DFT results

gas-phase reaction of (acac)Ir(cod) with SiHCl3 to form Ir(SiCl3)(cod) and enolic acetylacetone, Hacac: acetylacetone (enol), acac: acetylacetonate, cod: 1,5-cyclooctadiene
functional: ωB97M-V//ωB97X-D3(BJ)
remark: not checked against measurements
enthalpy of the singlet transition state for step 2 of 2 relative to the separated reactants at 298 K: 31.9 kJ/mol

V_O with 2 added H near the m-HfO2(001)/a-SiO2 interface, 0.7 Å inside the m-HfO2 layer, measured from interface 1
functional: hybrid DFT (HSE06)
remark: one site in one model
integrated spin density in charge state +2: 0.00 μ_B

(0001)-oriented wurtzite Al0.67Sc0.33N between short-circuited titanium-terminated TiN(111) electrodes, 8 cation planes thick, ordered alloy with zigzag chains of the rarer cation, rock-salt TiN strained to fit the film, abrupt single-domain model, with Hf in place of all the outermost cations at its top interface, at the bottom electrode
functional: PBEsol with a finer k-mesh on r2SCAN+rVV10 geometries
remark: the same calculation in r2SCAN+rVV10 missed its lab check; the electrode is strained by up to 5.6%; includes any change in the interface's bonding
electron barrier with polarization pointing away from the electrode minus that with it pointing toward the electrode: -1.21 eV

Pd2Si [P-62m], Cl migration by the interstitial mechanism, on the way Cl takes a site of Pd and pushes that atom out, in the fastest direction, nearly isotropic
functional: r2SCAN+rVV10 + harmonic transition-state theory on rescaled r2SCAN geometries and vibrations
remark: not checked against measurements; the whole cell distorts at a saddle, so it may depend much on the cell's size; the small cell strains the saddle, raising its energy; the barrier within one plane is at rougher settings; one hop wasn't confirmed by a DFT saddle, so a barrier may be higher; a lower path may have been missed
base-10 logarithm of the diffusivity D (m²/s) at 100 °C: -37.0
base-10 logarithm of the diffusivity D (m²/s) at 400 °C: -23.2
base-10 logarithm of the diffusivity D (m²/s) at 800 °C: -16.7
diffusion E_a (local Arrhenius slope, 400 °C): 2.32 eV
log₁₀[D₀/(m² s⁻¹)] at 400 °C: -5.8

hydrogen atom adsorbed on Al/Co-terminated CoAl (110) at an AlCl precoverage of 6.6 per nm², 0.91 nm² surface supercell
functional: rev-vdW-DF2
remark: this method missed its lab check on clean surfaces
E_form (ref. H2(g)): -0.61 eV
adsorption energy difference from the bare surface (positive if weaker): 0.12 eV

tetragonal CuAl2 (copper dialuminide) [I4/mcm], suspended (100)-oriented film, 0.8 nm in thickness,, 8-atomic-layer slab with two Al-terminated surfaces, each cleaved 1.09 Å above the underlying Al layer, top side carrying an ordered Cl adlayer of 3.5 × 10¹⁴ atoms/cm²
functional: PBEsol on rescaled r2SCAN geometries
density of states at the Fermi energy per conductor atom: 0.346 states/(eV atom)

β-gallia, Sn-for-Ga substitution next to a Li-for-Ga substitution (SnGa–LiGa), charge 0, spin 1/2, on the Ga site with 6 O at a mean 2.00 Å and the Ga site with 6 O at a mean 2.00 Å, about C1 symmetry, nucleus: Ga with 6 O at 1.93 to 2.05 Å, 2.05 Å from the atom with the most spin
functional: r2SCAN on HSE06 geometries
remark: the isotropic part lacks core polarization; in a test radical the isotropic part was over 25% off the all-electron value
isotropic hyperfine parameter a(⁶⁹Ga): -45.9 MHz
⁶⁹Ga anisotropic hyperfine parameter b (A∥ = a + 2b): -0.71 MHz

interstitial oxygen in amorphous InGaZnO4, at a site where it rests at charge 0 as a peroxide ion, with O bonded to Ga at 1.94 Å, Ga at 2.32 Å, and O bonded to Ga at 1.89 Å, Zn at 2.27 Å, Zn at 2.36 Å
functional: HSE06 (relaxed in HSE06)
remark: a learned potential made the glass; not checked against measurements, and a related check on crystals missed; one site in one model
(-/2-) CTL above the VBM: 0.85 eV

fourth transition state in the aqueous cleavage of the Si-N bond of Si(OSiH3)2(NH2)-NHSiH3 (a cluster model of silicon oxynitride) by HF with HCl, 3 further explicit waters, etchant at 1 mol/L, its parts already together, associative path; at this point: Si-N breaks
functional: ωB97M-V/SMD//B3LYP-D4
WBI(Si–N_leaving): 0.03
IAO charge on the central Si atom: 1.92 e
IAO charge on the leaving N: -1.03 e

MoO2(acac)2 adsorbed on Mo(110) precovered with 4.6 NH per nm², 1.75 nm² cell, acac: acetylacetonate
functional: r2SCAN+rVV10//rev-vdW-DF2
remark: the same calculation in rev-vdW-DF2 missed its lab check on clean surfaces; an adsorbed state may be short-lived
adsorption energy difference from the bare surface (positive if weaker): 0.52 eV

W(110)-(2×1) with 0.5 ML of O in threefold hollow sites, F atom (bonded to 3 W of the surface) of reacted MoF6 (split into F5Mo (on O and W) and F (on W)), adsorption density 0.88 nm⁻²
functional: r2SCAN+rVV10
remark: other products may be lower
shortest F–W_surf bond distance: 2.11 Å
longest F–W(surf) bond length: 2.36 Å
height along the surface normal, measured from the adsorbate-free slab's topmost heavy atom: 0.3 Å

HfO2(-111) (monoclinic, hydroxylated, terminal OH 2.3/nm², bridging OH 2.3/nm²), band of the O-H stretch of hydrogen-bonded OH bonded to two Hf (one mode per cell) at the reacting site after the step O-H* + RuCp2 → O-Ru(C5H5)* + CpH, 1.3 nm² supercell
functional: rev-vdW-DF2
remark: such values missed their lab check in r2SCAN+rVV10; the product may have lower forms
harmonic vibrational frequency: 3073 cm-1